Calculated properties

AgBi3O2(PO4)2 in P1, Ag_i by r2SCAN with HSE06 band edges -> (+1/0) level relative to the valence band maximum 2.44 eV, (+1/0) level's depth below the conduction band minimum 1.28 eV, (0/−1) level relative to the valence band maximum 2.49 eV, (0/−1) level's depth below the conduction band minimum 1.23 eV
Ni5Zn2Al in I4/mmm, (101) surface, outermost layer a half layer of Zn, subsurface Ni and Ni by r²SCAN -> workfunction 4.5 eV
BaZn3V2O8(OH)2 in R-3m, F_O, 18h site at (0.16, 0.84, 0.56) by r2SCAN with HSE06 band edges (remark: further charges may be stable; By its imaginary polar vibration the perfect crystal would distort at 0 K, and these numbers are for the undistorted form) -> unpaired electron number in the q = +1 state 0.00, unpaired electron number in the q = 0 state 1
Sr3GeO5 in P4/ncc, H_i by HSE06 -> (+1/−1) level relative to the valence band maximum 3.62 eV, (+1/−1) level's depth below the conduction band minimum 1.01 eV
wurtzite ZnO in P63mc, N on O's site by r2SCAN with HSE06 band edges -> emission FWHM at 300 K for hole capture in charge state -1 0.38 eV
LaGaOSe2 in Pca21, (110) surface, ending in LaSe over Ga by r²SCAN -> mean of the two principal surface stresses (tension positive) -0.6 N/m
Mg(ClO3)2·2H2O in P2_1/c by r2SCAN+rVV10 -> energy of exfoliation 26.8 meV Å⁻², layer exfoliation energy (ΔE_exf) 47 meV per atom, exfoliation energy E_exf with the layer frozen at its bulk geometry 33.7 meV Å⁻², ionization potential of the 2D sheet 7.25 eV
α-copper(II) arsenate in P2_1/c, (010) surface, outermost layer 2 O, subsurface Cu by r²SCAN -> γ_surf 0.6 J/m^2
BaSr2MgSi2O8 in P-3m1, Al on Si's site, in the growth that favours it most by r2SCAN with HSE06 band edges -> defect formation energy at mid-gap -0.42 eV
Hf2Pt2InSb in I-42d, (101) surface, outermost layer Pt, subsurface HfSb, from the bulk band edges by HSE06 -> E_vac − E_VBM 4.5 eV
monoclinic HfO2 in P21/c, In on Hf's site next to Zr on Hf's site by PBE0 (remark: the host may rearrange around In_Hf(+1)) -> binding energy for (In_Hf-Zr_Hf)^{+1} from In_Hf^{+1} + Zr_Hf^{0} (energy released on pairing) -0.03 eV
Ge5As2Te8 in P-3m1 by r2SCAN+rVV10 -> calculated monolayer band gap 0.11 eV, calculated minimum direct band gap of the monolayer 0.25 eV, calculated monolayer band gap with spin-orbit coupling 0.00 eV
thorium titanate (ThTi2O6) in C2/c, (110) surface, outermost layer O, subsurface O and Ti by r²SCAN -> out-of-plane displacement of outer oxygen atoms (positive away from the slab centre) -0.06 Å
iron diselenide (FeSe2) in Pa-3, P_Se, under the most favorable growth conditions for the defect by r2SCAN with HSE06 band edges -> defect formation energy at mid-gap 0.64 eV
Ag3BiO3 in I4_1, Bi_i by r2SCAN with HSE06 band edges (remark: further charges may be stable) -> ZPL (h⁺ capture at q = +2) 1.48 eV, lattice reorganization energy λ (h⁺ capture, initial q = +2) 1.19 eV
BiMgVO5 in P2_1/c, F_O, Wyckoff position 4e (0.24, 0.03, 0.98), at the chemical potential limit most favorable to the defect by r2SCAN with HSE06 band edges (remark: further charges may be stable) -> defect formation energy at mid-gap 0.00 eV